Within vdW-DF-cx, CaPbS2 (I41/amd) is found to have a net magnetic moment μ of 0.0 μB/atom.

Within r2SCAN+rVV10, K2O2 (Immm) is found to have a net magnetic moment μ of 0.0 μB/atom.